[r2SCAN+rVV10] Cu2O(100) model of the Cu native oxide, with 5.6 bridging OH sites per nm², trichloro(cyclopentadienyl)hafnium adsorbed, 1.43 nm² cell (remark: includes a rearrangement of the surface): d_min(Hf_molecule–O_surface) = 2.04 angstrom, d_min(Cl_molecule–Cu_surface) = 2.19 angstrom, d_min(Cl_molecule–H_surface) = 2.35 angstrom, maximum relative elongation of the molecule's Hf–Cl bonds on adsorption = 11 %, Q_Bader(adsorbate) = -0.06 e
[r2SCAN+rVV10] H/O/TiN(111) with a full O layer on the next-layer N sites and an H:O ratio of 1:3, H sitting on O, (cyclopentadienyl)trimethoxohafnium adsorbed, 0.93 nm² cell (remark: crowded by its periodic images): d_min(Hf_molecule–O_surface) = 2.10 angstrom, d_min(O_molecule–H_surface) = 1.08 angstrom, maximum relative elongation of the molecule's Hf–O bonds on adsorption = 11 %, Q_Bader(adsorbate) = 0.14 e
[r2SCAN+rVV10] amorphous MoO3 with 4.1 OH per nm² (a model of molybdenum's native oxide), tetrakis(tert-butoxo)hafnium adsorbed, 1.46 nm² cell (remark: one patch of a glass that a learned potential made): d_min(Hf_molecule–O_surface) = 2.23 angstrom, d_min(O_molecule–Mo_surface) = 2.16 angstrom, d_min(O_molecule–H_surface) = 1.46 angstrom, maximum relative elongation of the molecule's Hf–O bonds on adsorption = 11 %, Q_Bader(adsorbate) = 0.23 e
[r2SCAN+rVV10] OH-terminated amorphous TiO2 (4.1 OH nm⁻²), tetrakis(dimethylamido)hafnium adsorbed on a full inhibitor layer of acetylacetone (enol) (bound by Hacac + OH* → C5H7O2* + H2O; 2.0 per nm²), less one molecule per cell,, 1.46 nm² cell (remark: one patch of a glass that a learned potential made): d_min(Hf_molecule–O_surface) = 2.27 angstrom, d_min(N_molecule–Ti_surface) = 2.17 angstrom, Δz of the precursor's Hf from the undisturbed layer's top heavy atom, positive above it = -0.7 angstrom, Q_Bader(adsorbate) = 0.20 e
[r2SCAN+rVV10] OH-terminated amorphous HfO2 (6.7 OH nm⁻²), HfI4 adsorbed on a full inhibitor layer of (dimethylamino)trimethylsilane (bound by SiMe3(NMe2) + H* → SiC3H9* + C2H7N; 2.5 per nm²), 1.19 nm² cell (remark: one patch of a glass that a learned potential made): d_min(Hf_molecule–O_surface) = 2.10 angstrom, Δz of the precursor's Hf from the undisturbed layer's top heavy atom, positive above it = -1.9 angstrom, Q_Bader(adsorbate) = 0.04 e
[r2SCAN+rVV10] wurtzite CoO(0001) with 5.7 bridging OH per nm² (a model of cobalt's native oxide), tetraisopropoxohafnium adsorbed, 1.40 nm² cell (remark: includes a rearrangement of the surface): d_min(Hf_molecule–O_surface) = 2.20 angstrom, d_min(O_molecule–Co_surface) = 1.99 angstrom, maximum relative elongation of the molecule's Hf–O bonds on adsorption = 9 %, Q_Bader(adsorbate) = -0.01 e